Calculations on La₂RhPd₃Ga₄ (P-4m2, tetragonal) with r2SCAN yield an average Bader volume of La of 21.8 Å3, an average Bader volume of Rh of 20.9 Å3, an average Bader volume of Pd of 21.8 Å3 and an average Bader volume of Ga of 15.8 Å3.
Calculations on RhIrZn₂ (Cm, monoclinic) with r2SCAN yield an average Bader volume of Rh of 15.7 Å3, an average Bader volume of Ir of 17.7 Å3 and an average Bader volume of Zn of 10.7 Å3.
With r2SCAN, we obtain for Sr₂NiGa₂ (C2/m, monoclinic) an average Bader volume of Sr of 21.6 Å3, an average Bader volume of Ni of 21.8 Å3 and an average Bader volume of Ga of 30.3 Å3.
Calculations on Gd₄B₃C₄ (P2/m, monoclinic) with r2SCAN yield an average Bader volume of Gd of 16.1 Å3, an average Bader volume of B of 8.3 Å3 and an average Bader volume of C of 17.3 Å3.
Calculations on Rb₄NaNi₃F₁₂ (Im-3m, cubic) with r2SCAN+U yield an average Bader volume of Rb of 21.8 Å3, an average Bader volume of Na of 7.5 Å3, an average Bader volume of Ni of 8.3 Å3 and an average Bader volume of F of 13.3 Å3.
With r2SCAN, we obtain for YScZn (I4mm, tetragonal) an average Bader volume of Y of 22.4 Å3, an average Bader volume of Sc of 18.7 Å3 and an average Bader volume of Zn of 29.0 Å3.
With r2SCAN, we obtain for CaNi₅Sn₃ (Cmcm, orthorhombic) an average Bader volume of Ca of 14.4 Å3, an average Bader volume of Ni of 14.4 Å3 and an average Bader volume of Sn of 22.6 Å3.
With r2SCAN+rVV10, we obtain for Cs₂Rb₃KH₆ (C2/m, monoclinic) an average Bader volume of Cs of 41.0 Å3, an average Bader volume of Rb of 31.9 Å3, an average Bader volume of K of 25.4 Å3 and an average Bader volume of H of 20.7 Å3.
With r2SCAN+U, we obtain for Na₂MnGa₂O₆ (C2/m, monoclinic) an average Bader volume of Na of 8.1 Å3, an average Bader volume of Mn of 6.7 Å3, an average Bader volume of Ga of 7.1 Å3 and an average Bader volume of O of 13.9 Å3.
With r2SCAN, we obtain for TiRuGe (Ima2) an average Bader volume of Ti of 10.1 Å3, an average Bader volume of Ru of 18.0 Å3 and an average Bader volume of Ge of 16.4 Å3.
With r2SCAN+rVV10, we obtain for TbAg₃(CN)₆·3H₂O (P6₃/mcm, hexagonal) an average Bader volume of Ag of 21.8 Å3, an average Bader volume of Tb of 13.3 Å3, an average Bader volume of C of 12.3 Å3, an average Bader volume of O of 16.5 Å3, an average Bader volume of N of 18.1 Å3 and an average Bader volume of H of 2.0 Å3.
With r2SCAN+rVV10, we obtain for HgGeSe (P2₁/m, monoclinic) an average Bader volume of Hg of 26.4 Å3, an average Bader volume of Ge of 18.8 Å3 and an average Bader volume of Se of 27.7 Å3.